Relaxed structures from a DFT study of the reaction O-H* + SiCl4 → O-SiCl3* + HCl (first ligand exchange) on hydroxylated β-Ga2O3(010), with 5.8 terminal OH and 5.8 bridging OH per nm²

They can include metastable forms, forms that only their symmetry keeps from distorting, and reference structures, such as a clean host or a free molecule. Many lattices were held, and may come from another functional. Learned potentials proposed many of the starting structures, and made any amorphous part.

A slab (4 Cl, 48 Ga, 32 H, 88 O and 1 Si atoms), relaxed in r2SCAN+rVV10 with the first 64 atoms held:
173
Lattice="11.595 0 0 -2.9132 11.8541 0 0 0 30" pbc="T T F"
H 0.086 2.013 6
H 5.876 2.017 6.003
H 3.481 5.823 6.08
H 9.279 5.826 6.08
H 0.776 6.104 6.14
H 6.575 6.106 6.142
H 3.143 9.469 6.338
H 8.938 9.467 6.337
O 2.661 6.245 6.365
O 8.458 6.245 6.366
O -0.102 5.953 6.536
O 5.697 5.956 6.537
O 2.764 10.25 6.752
O 8.56 10.249 6.75
O -0.211 1.915 6.909
O 5.583 1.913 6.912
H -0.789 7.461 7.335
H 5.008 7.463 7.335
H 4.661 0.448 7.402
H 10.461 0.448 7.402
H -1.98 11.414 7.382
H 3.818 11.414 7.382
H 4.384 3.201 7.571
H 10.173 3.206 7.567
Ga 0.117 4.928 8.009
Ga 5.914 4.929 8.009
Ga 2.827 6.977 7.999
Ga 8.624 6.977 8
O 1.466 0.061 8.066
O 7.263 0.061 8.067
O -1.32 7.886 8.054
O 4.477 7.888 8.054
O 1.3 11.826 8.139
O 7.098 11.827 8.137
O 1.547 3.789 8.156
O 7.344 3.789 8.156
O 4.306 3.982 8.152
O 10.102 3.982 8.155
O 1.374 8.075 8.207
O 7.172 8.075 8.207
Ga 1.709 9.922 8.244
Ga 7.506 9.922 8.243
Ga 1.116 1.959 8.26
Ga 6.912 1.959 8.261
Ga 2.921 4.041 9.534
Ga 8.717 4.042 9.535
Ga 4.236 1.048 9.645
Ga 10.034 1.049 9.644
O 2.686 2.036 9.598
O 8.483 2.036 9.598
O 0.06 5.902 9.586
O 5.857 5.903 9.587
O 2.857 5.961 9.554
O 8.654 5.961 9.555
Ga -0.029 7.827 9.558
Ga 5.768 7.827 9.558
O 0.17 9.835 9.603
O 5.967 9.835 9.604
Ga -1.381 10.825 9.586
Ga 4.416 10.825 9.586
O 2.834 9.941 9.747
O 8.632 9.941 9.747
O 0.026 1.931 9.768
O 5.823 1.93 9.769
O -1.292 7.889 11.047
O 4.505 7.889 11.047
O 7.345 3.847 11.143
O 1.544 3.85 11.14
O 4.152 3.972 11.054
O 9.95 3.971 11.055
Ga -0.037 4.844 11.085
Ga 5.765 4.838 11.078
Ga 2.899 7.003 11.079
Ga 8.697 7.002 11.08
O 1.329 8.014 11.146
O 7.124 8.011 11.145
O 4.276 0.05 11.198
O 10.076 0.046 11.194
Ga 1.326 1.875 11.224
Ga 7.123 1.872 11.231
Ga 1.556 9.992 11.222
Ga 7.346 9.987 11.217
O -1.404 11.819 11.158
O 4.396 11.815 11.165
Ga 2.986 4.045 12.574
Ga 8.792 4.037 12.585
O 0.047 5.904 12.596
O 5.845 5.898 12.588
O 2.816 5.963 12.605
O 8.617 5.956 12.601
Ga -0.124 7.821 12.58
Ga 5.668 7.817 12.581
Ga 4.359 1.067 12.746
Ga 10.149 1.055 12.745
O 2.772 2.059 12.668
O 8.572 2.053 12.673
O 0.102 9.804 12.661
O 5.894 9.804 12.662
Ga -1.475 10.805 12.707
Ga 4.323 10.817 12.729
O 0.165 1.935 12.762
O 5.975 1.931 12.767
O 2.712 9.937 12.764
O 8.506 9.929 12.754
O 4.29 3.995 14.023
O 10.098 3.982 14.024
O -1.421 7.878 14.026
O 4.377 7.861 14.036
Ga 0.074 4.903 14.136
Ga 5.884 4.882 14.111
Ga 8.6 6.962 14.145
Ga 1.417 1.903 14.249
O 1.637 3.913 14.184
O 7.446 3.901 14.203
Ga 2.793 6.964 14.153
O 7.033 7.943 14.173
O 1.236 7.957 14.185
Ga 7.241 9.948 14.245
O 4.279 0.037 14.277
O 10.085 0.026 14.275
Ga 7.235 1.899 14.286
Ga 1.447 9.961 14.256
O -1.419 11.825 14.253
O 4.375 11.829 14.288
Ga 3.188 4.003 15.535
O 2.78 2.158 15.647
Ga 9.024 4.014 15.575
O 5.89 5.945 15.638
Ga -0.322 7.848 15.56
Ga 5.49 7.843 15.555
O 0.044 9.705 15.637
O 5.847 9.69 15.615
O 5.855 1.963 15.694
O 8.638 2.16 15.657
O 2.842 5.899 15.696
O 8.643 5.906 15.68
O 0.091 5.966 15.662
Ga 4.229 1.04 15.84
O 0.113 1.947 15.796
O 2.738 9.901 15.779
O 8.54 9.873 15.782
Ga -1.412 10.804 15.8
Ga 4.398 10.803 15.84
Ga 10.053 1.014 15.851
H 5.804 2.74 16.282
H -0.422 5.444 16.361
H 5.417 5.458 16.357
H 3.373 6.413 16.382
H 9.166 6.421 16.374
H 0.692 1.53 16.478
H 2.199 10.316 16.496
H 7.984 10.328 16.47
O 4.505 4.042 16.894
H -0.758 3.482 17.038
O 10.256 4.25 16.966
O 4.417 7.513 17.043
O -1.448 7.571 17.021
H -1.984 8.341 17.239
O -1.412 11.85 17.302
O 1.493 11.85 17.311
O 7.33 11.772 17.295
H 4.027 8.293 17.452
O 4.602 11.537 17.476
H 6.44 11.644 17.681
H 0.624 11.733 17.728
H 6.735 0.172 17.764
H 4.21 4.068 17.809
H -2.243 11.718 17.786
Cl 7.291 4.243 18.299
Cl 9.722 2.3 19.491
Si 8.678 4.007 19.777
Cl 9.874 5.617 19.896
Cl 7.64 3.827 21.51

A slab (4 Cl, 48 Ga, 32 H, 88 O and 1 Si atoms), relaxed in r2SCAN+rVV10 with the first 64 atoms held:
173
Lattice="11.595 0 0 -2.9132 11.8541 0 0 0 30" pbc="T T F"
H 0.086 2.013 6
H 5.876 2.017 6.003
H 3.481 5.823 6.08
H 9.279 5.826 6.08
H 0.776 6.104 6.14
H 6.575 6.106 6.142
H 3.143 9.469 6.338
H 8.938 9.467 6.337
O 2.661 6.245 6.365
O 8.458 6.245 6.366
O -0.102 5.953 6.536
O 5.697 5.956 6.537
O 2.764 10.25 6.752
O 8.56 10.249 6.75
O -0.211 1.915 6.909
O 5.583 1.913 6.912
H -0.789 7.461 7.335
H 5.008 7.463 7.335
H 4.661 0.448 7.402
H 10.461 0.448 7.402
H -1.98 11.414 7.382
H 3.818 11.414 7.382
H 4.384 3.201 7.571
H 10.173 3.206 7.567
Ga 0.117 4.928 8.009
Ga 5.914 4.929 8.009
Ga 2.827 6.977 7.999
Ga 8.624 6.977 8
O 1.466 0.061 8.066
O 7.263 0.061 8.067
O -1.32 7.886 8.054
O 4.477 7.888 8.054
O 1.3 11.826 8.139
O 7.098 11.827 8.137
O 1.547 3.789 8.156
O 7.344 3.789 8.156
O 4.306 3.982 8.152
O 10.102 3.982 8.155
O 1.374 8.075 8.207
O 7.172 8.075 8.207
Ga 1.709 9.922 8.244
Ga 7.506 9.922 8.243
Ga 1.116 1.959 8.26
Ga 6.912 1.959 8.261
Ga 2.921 4.041 9.534
Ga 8.717 4.042 9.535
Ga 4.236 1.048 9.645
Ga 10.034 1.049 9.644
O 2.686 2.036 9.598
O 8.483 2.036 9.598
O 0.06 5.902 9.586
O 5.857 5.903 9.587
O 2.857 5.961 9.554
O 8.654 5.961 9.555
Ga -0.029 7.827 9.558
Ga 5.768 7.827 9.558
O 0.17 9.835 9.603
O 5.967 9.835 9.604
Ga -1.381 10.825 9.586
Ga 4.416 10.825 9.586
O 2.834 9.941 9.747
O 8.632 9.941 9.747
O 0.026 1.931 9.768
O 5.823 1.93 9.769
O -1.289 7.882 11.049
O 4.505 7.887 11.048
O 1.54 3.858 11.14
O 7.351 3.851 11.145
O 4.147 3.977 11.059
O 9.945 3.975 11.084
Ga 5.768 4.833 11.078
Ga -0.042 4.85 11.09
Ga 2.9 7.003 11.078
Ga 8.7 6.99 11.087
O 1.327 8.012 11.145
O 7.125 7.997 11.139
O 10.082 0.041 11.19
O 4.272 0.055 11.198
Ga 1.32 1.882 11.221
Ga 7.131 1.88 11.223
Ga 1.553 9.997 11.219
Ga 7.347 9.978 11.211
O -1.41 11.826 11.154
O 4.402 11.818 11.159
Ga 8.8 4.035 12.639
Ga 2.974 4.059 12.578
O 0.02 5.894 12.616
O 5.835 5.884 12.594
O 2.796 5.972 12.608
O 8.628 5.955 12.618
Ga -0.113 7.826 12.577
Ga 5.675 7.802 12.579
O 5.904 9.785 12.647
Ga 4.356 1.079 12.742
Ga 10.151 1.052 12.737
O 2.764 2.07 12.658
O 8.577 2.052 12.661
O 0.108 9.819 12.652
O 8.52 9.901 12.734
Ga -1.478 10.801 12.696
Ga 4.335 10.799 12.708
O 5.976 1.935 12.756
O 0.15 1.966 12.764
O 2.715 9.941 12.753
O 4.247 3.995 14.036
O -1.403 7.914 14.024
O 4.387 7.855 14.037
Ga 0.009 4.878 14.146
Ga 5.844 4.864 14.119
Ga 1.437 1.915 14.226
O 1.595 3.916 14.209
O 7.414 3.895 14.191
O 10.014 4.002 14.189
Ga 2.792 6.975 14.157
Ga 8.633 6.971 14.153
O 7.049 7.925 14.168
O 1.248 7.992 14.174
Ga 7.257 9.914 14.228
Ga 1.462 10.001 14.247
O -1.433 11.84 14.231
O 7.207 11.839 14.24
O 4.292 0.073 14.283
Ga 7.241 1.864 14.253
O 4.393 11.799 14.264
Ga -0.283 7.911 15.534
O 8.673 2.089 15.563
O 2.771 2.152 15.626
Ga 3.163 4.015 15.575
O 5.915 5.94 15.629
O 0.144 6.021 15.62
Ga 5.505 7.83 15.557
O 5.861 9.679 15.603
O 0.06 9.76 15.631
O 5.89 1.973 15.672
Ga 8.741 4.003 15.704
O 2.838 5.927 15.699
O 8.783 5.949 15.692
Ga 10.035 0.934 15.822
O 0.103 1.921 15.82
O 8.568 9.843 15.752
O 2.741 9.913 15.775
Ga -1.417 10.825 15.779
Ga 4.409 10.79 15.826
Ga 4.252 1.092 15.855
H 6.128 2.564 16.414
H 5.535 5.439 16.392
H -0.26 5.614 16.4
H 3.388 6.425 16.38
H 9.22 6.484 16.417
H 0.699 1.447 16.471
H -0.421 3.147 16.522
H 2.208 10.341 16.49
H 8.002 10.264 16.453
O -0.951 3.87 17.039
O 4.403 4.038 16.956
O 4.44 7.514 17.051
O -1.294 7.579 17.059
O 1.45 0.046 17.264
O 4.428 0.021 17.308
O 7.339 11.708 17.269
H -1.689 8.347 17.481
H 4.068 8.296 17.469
O 4.633 11.52 17.462
Cl 7.559 3.972 17.622
H 6.451 11.594 17.667
H 0.656 11.78 17.746
H 6.791 0.189 17.758
H 4.084 4.3 17.825
H -2.284 11.731 17.757
Si -0.625 3.812 18.65
Cl 1.411 3.635 18.75
Cl -1.209 5.51 19.534
Cl 10.167 2.204 19.551

A slab (4 Cl, 48 Ga, 32 H, 88 O and 1 Si atoms), relaxed in r2SCAN+rVV10 with the first 64 atoms held:
173
Lattice="11.595 0 0 -2.9132 11.8541 0 0 0 30" pbc="T T F"
H 0.086 2.013 6
H 5.876 2.017 6.003
H 3.481 5.823 6.08
H 9.279 5.826 6.08
H 0.776 6.104 6.14
H 6.575 6.106 6.142
H 3.143 9.469 6.338
H 8.938 9.467 6.337
O 2.661 6.245 6.365
O 8.458 6.245 6.366
O -0.102 5.953 6.536
O 5.697 5.956 6.537
O 2.764 10.25 6.752
O 8.56 10.249 6.75
O -0.211 1.915 6.909
O 5.583 1.913 6.912
H -0.789 7.461 7.335
H 5.008 7.463 7.335
H 4.661 0.448 7.402
H 10.461 0.448 7.402
H -1.98 11.414 7.382
H 3.818 11.414 7.382
H 4.384 3.201 7.571
H 10.173 3.206 7.567
Ga 0.117 4.928 8.009
Ga 5.914 4.929 8.009
Ga 2.827 6.977 7.999
Ga 8.624 6.977 8
O 1.466 0.061 8.066
O 7.263 0.061 8.067
O -1.32 7.886 8.054
O 4.477 7.888 8.054
O 1.3 11.826 8.139
O 7.098 11.827 8.137
O 1.547 3.789 8.156
O 7.344 3.789 8.156
O 4.306 3.982 8.152
O 10.102 3.982 8.155
O 1.374 8.075 8.207
O 7.172 8.075 8.207
Ga 1.709 9.922 8.244
Ga 7.506 9.922 8.243
Ga 1.116 1.959 8.26
Ga 6.912 1.959 8.261
Ga 2.921 4.041 9.534
Ga 8.717 4.042 9.535
Ga 4.236 1.048 9.645
Ga 10.034 1.049 9.644
O 2.686 2.036 9.598
O 8.483 2.036 9.598
O 0.06 5.902 9.586
O 5.857 5.903 9.587
O 2.857 5.961 9.554
O 8.654 5.961 9.555
Ga -0.029 7.827 9.558
Ga 5.768 7.827 9.558
O 0.17 9.835 9.603
O 5.967 9.835 9.604
Ga -1.381 10.825 9.586
Ga 4.416 10.825 9.586
O 2.834 9.941 9.747
O 8.632 9.941 9.747
O 0.026 1.931 9.768
O 5.823 1.93 9.769
O 4.509 7.897 11.046
O 7.346 3.849 11.141
O 1.539 3.857 11.137
O 4.145 3.974 11.061
O 9.949 3.975 11.074
Ga 5.763 4.832 11.075
Ga -0.039 4.856 11.099
Ga 2.906 7.012 11.068
Ga 8.701 6.999 11.079
O -1.285 7.879 11.051
O 1.327 8.008 11.143
O 7.129 8.009 11.14
O 10.077 0.047 11.196
O 4.272 0.052 11.197
Ga 1.316 1.878 11.225
Ga 7.124 1.876 11.224
Ga 1.549 9.993 11.221
Ga 7.352 9.988 11.219
O -1.41 11.822 11.159
O 4.398 11.817 11.161
Ga 8.795 4.04 12.607
Ga 2.958 4.058 12.574
O 0.013 5.88 12.636
O 5.835 5.901 12.578
O 2.798 5.973 12.591
O 8.611 5.957 12.602
Ga -0.106 7.813 12.581
Ga 5.686 7.819 12.576
Ga 4.345 1.071 12.745
O 2.76 2.071 12.667
O 8.571 2.059 12.665
O 0.108 9.809 12.65
O 5.903 9.798 12.659
Ga -1.472 10.801 12.709
Ga 4.326 10.798 12.71
Ga 10.148 1.052 12.751
O 5.966 1.929 12.755
O 0.147 1.967 12.758
O 2.714 9.927 12.754
O 8.511 9.924 12.754
O 4.236 4.036 14.033
O 4.391 7.838 14.033
O -1.402 7.889 14.016
Ga 5.829 4.901 14.108
Ga 2.792 6.981 14.127
Ga 8.617 6.979 14.131
Ga 1.417 1.907 14.243
Ga 7.233 1.853 14.247
O 1.605 3.937 14.209
O 7.378 3.904 14.164
O 9.994 4.021 14.171
Ga -0.001 4.875 14.194
O 7.045 7.943 14.172
O 1.246 7.978 14.174
O -1.415 11.834 14.243
O 10.105 0.03 14.282
O 4.296 0.053 14.281
Ga 1.457 9.976 14.254
Ga 7.254 9.956 14.255
O 4.386 11.797 14.267
O 8.644 2.13 15.578
O 2.79 2.154 15.627
Ga 3.168 4.001 15.565
Ga 8.679 4.039 15.604
O 5.913 5.945 15.643
Ga 5.5 7.834 15.557
Ga -0.339 7.889 15.558
O 0.054 9.73 15.617
O 5.854 9.676 15.621
O 0.093 2.028 15.706
O 5.869 1.983 15.657
O 2.748 5.944 15.723
O 0.136 5.985 15.713
O 8.783 5.952 15.662
O 2.75 9.907 15.781
O 8.557 9.891 15.779
Ga -1.398 10.841 15.812
Ga 4.415 10.806 15.841
Ga 4.247 1.062 15.852
Ga 10.083 1.053 15.857
H 1.083 5.939 15.987
H 6.102 2.549 16.413
H 5.459 5.432 16.368
H 3.339 6.472 16.381
H 9.251 6.491 16.39
H 0.629 1.906 16.51
H 2.212 10.342 16.49
H 8.005 10.362 16.467
O 4.446 4.124 16.918
O 4.35 7.498 16.999
O -1.471 7.649 17.013
H -2.047 8.414 17.14
O 4.451 0.007 17.311
O 7.376 11.771 17.263
H 3.933 8.281 17.375
O -1.315 11.783 17.356
O 4.616 11.571 17.46
Cl 7.73 4.049 17.674
H 0.671 11.739 17.736
H 6.507 11.663 17.695
H 6.712 0.118 17.782
H 4.124 4.325 17.802
H -2.183 11.792 17.789
O 10.429 2.899 18.24
H 9.479 3.162 18.256
Cl 1.708 3.226 18.551
Si -0.165 3.646 19.257
Cl -0.437 5.644 19.272
Cl -0.307 2.921 21.14

A slab (4 Cl, 48 Ga, 32 H, 88 O and 1 Si atoms), relaxed in r2SCAN+rVV10 with the first 64 atoms held:
173
Lattice="11.595 0 0 -2.9132 11.8541 0 0 0 30" pbc="T T F"
H 0.086 2.013 6
H 5.876 2.017 6.003
H 3.481 5.823 6.08
H 9.279 5.826 6.08
H 0.776 6.104 6.14
H 6.575 6.106 6.142
H 3.143 9.469 6.338
H 8.938 9.467 6.337
O 2.661 6.245 6.365
O 8.458 6.245 6.366
O -0.102 5.953 6.536
O 5.697 5.956 6.537
O 2.764 10.25 6.752
O 8.56 10.249 6.75
O -0.211 1.915 6.909
O 5.583 1.913 6.912
H -0.789 7.461 7.335
H 5.008 7.463 7.335
H 4.661 0.448 7.402
H 10.461 0.448 7.402
H -1.98 11.414 7.382
H 3.818 11.414 7.382
H 4.384 3.201 7.571
H 10.173 3.206 7.567
Ga 0.117 4.928 8.009
Ga 5.914 4.929 8.009
Ga 2.827 6.977 7.999
Ga 8.624 6.977 8
O 1.466 0.061 8.066
O 7.263 0.061 8.067
O -1.32 7.886 8.054
O 4.477 7.888 8.054
O 1.3 11.826 8.139
O 7.098 11.827 8.137
O 1.547 3.789 8.156
O 7.344 3.789 8.156
O 4.306 3.982 8.152
O 10.102 3.982 8.155
O 1.374 8.075 8.207
O 7.172 8.075 8.207
Ga 1.709 9.922 8.244
Ga 7.506 9.922 8.243
Ga 1.116 1.959 8.26
Ga 6.912 1.959 8.261
Ga 2.921 4.041 9.534
Ga 8.717 4.042 9.535
Ga 4.236 1.048 9.645
Ga 10.034 1.049 9.644
O 2.686 2.036 9.598
O 8.483 2.036 9.598
O 0.06 5.902 9.586
O 5.857 5.903 9.587
O 2.857 5.961 9.554
O 8.654 5.961 9.555
Ga -0.029 7.827 9.558
Ga 5.768 7.827 9.558
O 0.17 9.835 9.603
O 5.967 9.835 9.604
Ga -1.381 10.825 9.586
Ga 4.416 10.825 9.586
O 2.834 9.941 9.747
O 8.632 9.941 9.747
O 0.026 1.931 9.768
O 5.823 1.93 9.769
O -1.293 7.889 11.045
O 4.509 7.888 11.049
O 7.343 3.848 11.139
O 1.542 3.855 11.138
O 4.147 3.978 11.061
O 9.946 3.971 11.067
Ga -0.04 4.844 11.085
Ga 5.764 4.841 11.085
Ga 2.9 7.012 11.068
Ga 8.701 6.997 11.083
O 1.326 8.016 11.141
O 7.127 8.005 11.147
O 10.074 0.043 11.193
O 4.272 0.053 11.198
Ga 1.322 1.878 11.224
Ga 7.122 1.873 11.225
Ga 1.548 9.995 11.22
Ga 7.348 9.984 11.22
O -1.411 11.822 11.158
O 4.396 11.815 11.164
Ga 8.781 4.036 12.595
Ga 2.976 4.058 12.581
O 0.028 5.9 12.598
O 5.843 5.889 12.604
O 2.798 5.976 12.593
O 8.616 5.95 12.605
Ga -0.124 7.824 12.577
Ga 5.681 7.808 12.582
Ga 10.146 1.049 12.745
Ga 4.345 1.074 12.743
O 2.762 2.072 12.665
O 8.569 2.055 12.667
O 0.093 9.812 12.652
O 5.898 9.792 12.663
Ga -1.484 10.807 12.709
Ga 4.323 10.801 12.718
O 0.152 1.95 12.754
O 5.961 1.945 12.756
O 2.706 9.936 12.758
O 8.502 9.925 12.76
O 4.247 4.037 14.05
O -1.432 7.854 14.017
O 4.385 7.851 14.033
O 10.08 3.992 14.085
Ga 0.052 4.902 14.141
Ga 5.863 4.873 14.14
Ga 2.782 7.004 14.116
Ga 1.406 1.905 14.244
O 1.621 3.931 14.195
O 7.441 3.913 14.192
Ga 8.589 6.935 14.16
O 7.035 7.928 14.194
O 1.228 7.995 14.163
O -1.429 11.834 14.246
O 10.078 0.027 14.277
O 4.282 0.06 14.281
Ga 7.221 1.882 14.254
Ga 7.241 9.947 14.258
Ga 1.438 9.987 14.253
O 4.373 11.812 14.27
Ga -0.358 7.897 15.545
O 5.839 2.027 15.644
O 8.596 2.138 15.619
O 2.769 2.157 15.629
Ga 3.146 4.011 15.567
Ga 8.963 3.994 15.589
Ga 5.482 7.827 15.565
O 0.024 9.736 15.62
O 5.837 9.676 15.619
O 0.071 1.994 15.719
O 5.878 5.927 15.677
O 8.694 5.882 15.703
O 0.114 5.996 15.663
O 2.725 5.966 15.7
Ga 10.042 1.036 15.849
Ga 4.234 1.078 15.848
O 2.726 9.911 15.78
O 8.537 9.899 15.791
Ga 4.394 10.802 15.834
Ga -1.424 10.852 15.821
H 1.043 5.932 15.989
H 5.38 5.432 16.386
H 9.224 6.414 16.391
H 3.304 6.482 16.368
H 0.633 1.777 16.488
H 6.174 2.39 16.485
H 2.193 10.351 16.49
H 7.98 10.359 16.478
O 4.348 4.163 16.973
O 4.332 7.513 17.006
O -1.477 7.591 16.993
H -2.03 8.351 17.207
O 4.447 0.02 17.304
O 9.726 3.897 17.322
O -1.36 11.845 17.339
O 7.338 11.795 17.283
H 3.927 8.3 17.385
O 4.605 11.561 17.454
H 6.461 11.678 17.7
H 0.677 11.773 17.75
H 6.717 0.125 17.796
H 3.976 4.391 17.831
H -2.207 11.797 17.809
Cl 1.114 4.099 18.04
H 8.208 3.292 18.093
Cl 6.969 3.122 18.487
Si -0.889 4.032 18.557
Cl 10.541 2.382 19.737
Cl -1.26 5.662 19.692

A slab (4 Cl, 48 Ga, 32 H, 88 O and 1 Si atoms), relaxed in r2SCAN+rVV10 with the first 64 atoms held:
173
Lattice="11.595 0 0 -2.9132 11.8541 0 0 0 30" pbc="T T F"
H 0.086 2.013 6
H 5.876 2.017 6.003
H 3.481 5.823 6.08
H 9.279 5.826 6.08
H 0.776 6.104 6.14
H 6.575 6.106 6.142
H 3.143 9.469 6.338
H 8.938 9.467 6.337
O 2.661 6.245 6.365
O 8.458 6.245 6.366
O -0.102 5.953 6.536
O 5.697 5.956 6.537
O 2.764 10.25 6.752
O 8.56 10.249 6.75
O -0.211 1.915 6.909
O 5.583 1.913 6.912
H -0.789 7.461 7.335
H 5.008 7.463 7.335
H 4.661 0.448 7.402
H 10.461 0.448 7.402
H -1.98 11.414 7.382
H 3.818 11.414 7.382
H 4.384 3.201 7.571
H 10.173 3.206 7.567
Ga 0.117 4.928 8.009
Ga 5.914 4.929 8.009
Ga 2.827 6.977 7.999
Ga 8.624 6.977 8
O 1.466 0.061 8.066
O 7.263 0.061 8.067
O -1.32 7.886 8.054
O 4.477 7.888 8.054
O 1.3 11.826 8.139
O 7.098 11.827 8.137
O 1.547 3.789 8.156
O 7.344 3.789 8.156
O 4.306 3.982 8.152
O 10.102 3.982 8.155
O 1.374 8.075 8.207
O 7.172 8.075 8.207
Ga 1.709 9.922 8.244
Ga 7.506 9.922 8.243
Ga 1.116 1.959 8.26
Ga 6.912 1.959 8.261
Ga 2.921 4.041 9.534
Ga 8.717 4.042 9.535
Ga 4.236 1.048 9.645
Ga 10.034 1.049 9.644
O 2.686 2.036 9.598
O 8.483 2.036 9.598
O 0.06 5.902 9.586
O 5.857 5.903 9.587
O 2.857 5.961 9.554
O 8.654 5.961 9.555
Ga -0.029 7.827 9.558
Ga 5.768 7.827 9.558
O 0.17 9.835 9.603
O 5.967 9.835 9.604
Ga -1.381 10.825 9.586
Ga 4.416 10.825 9.586
O 2.834 9.941 9.747
O 8.632 9.941 9.747
O 0.026 1.931 9.768
O 5.823 1.93 9.769
O -1.293 7.892 11.046
O 4.506 7.887 11.046
O 1.546 3.846 11.14
O 7.342 3.852 11.14
O 4.153 3.97 11.056
O 9.947 3.973 11.056
Ga -0.033 4.837 11.076
Ga 5.761 4.846 11.088
Ga 2.9 7.002 11.076
Ga 8.697 7.004 11.08
O 1.328 8.014 11.145
O 7.125 8.013 11.148
O 4.279 0.046 11.194
O 10.072 0.048 11.196
Ga 1.325 1.871 11.23
Ga 7.124 1.876 11.225
Ga 1.55 9.989 11.218
Ga 7.353 9.991 11.223
O -1.403 11.814 11.164
O 4.394 11.819 11.16
Ga 2.994 4.034 12.584
Ga 8.781 4.048 12.578
O 0.047 5.904 12.581
O 5.844 5.9 12.604
O 2.818 5.953 12.594
O 8.617 5.968 12.607
Ga -0.13 7.824 12.579
Ga 5.673 7.818 12.582
Ga 4.352 1.06 12.741
Ga 10.152 1.063 12.746
O 2.773 2.051 12.67
O 8.568 2.06 12.671
O 0.096 9.809 12.659
O 5.899 9.802 12.664
Ga -1.479 10.817 12.729
Ga 4.325 10.81 12.714
O 0.174 1.926 12.763
O 5.963 1.941 12.762
O 2.71 9.937 12.758
O 8.507 9.933 12.766
O 4.3 3.98 14.03
O 10.089 3.993 14.02
O -1.417 7.869 14.04
O 4.376 7.876 14.021
Ga 0.086 4.883 14.099
Ga 5.872 4.898 14.147
Ga 2.8 6.964 14.133
O 1.643 3.895 14.187
O 7.442 3.922 14.188
Ga 8.595 6.969 14.156
O 7.028 7.946 14.199
O 1.242 7.957 14.168
Ga 1.444 9.96 14.244
O 4.287 0.036 14.274
O 10.071 0.032 14.276
Ga 1.427 1.897 14.284
Ga 7.216 1.913 14.252
Ga 7.239 9.954 14.259
O -1.428 11.827 14.29
O 4.38 11.832 14.26
Ga 9.006 4.009 15.548
Ga -0.286 7.847 15.55
Ga 3.21 4.017 15.566
O 0.102 5.95 15.615
Ga 5.459 7.841 15.57
O 0.054 9.7 15.615
O 5.833 9.699 15.64
O 0.054 1.962 15.695
O 2.826 2.164 15.659
O 8.582 2.167 15.658
O 2.815 5.902 15.657
O 5.856 5.949 15.687
O 8.66 5.904 15.7
Ga 4.256 1.036 15.841
Ga 10.026 1.038 15.837
O 5.904 1.974 15.777
O 2.736 9.899 15.797
O 8.532 9.895 15.778
Ga -1.403 10.799 15.84
Ga 4.39 10.816 15.811
H -0.038 2.762 16.254
H -0.34 5.454 16.349
H 5.32 5.435 16.371
H 3.328 6.426 16.356
H 9.197 6.412 16.383
H 6.478 1.587 16.478
H 7.994 10.316 16.494
H 2.18 10.364 16.478
O 10.371 4.036 16.874
O 4.322 4.308 17.032
O 4.245 7.604 16.973
O -1.32 7.503 17.058
H 3.656 8.365 17.058
O 7.309 0.007 17.31
H 4.825 3.533 17.301
O 1.526 11.829 17.309
O 7.285 11.842 17.308
H -1.694 8.275 17.494
O -1.212 11.525 17.48
H 0.634 11.688 17.685
H 6.415 11.73 17.724
H 0.913 0.151 17.763
H 10.073 4.058 17.788
H 3.564 11.738 17.795
Cl 7.247 7.723 18.283
Cl 7.354 4.375 18.426
Si 6.93 6.094 19.447
Cl 5.024 6.028 20.062
Cl 8.192 6.193 21.021
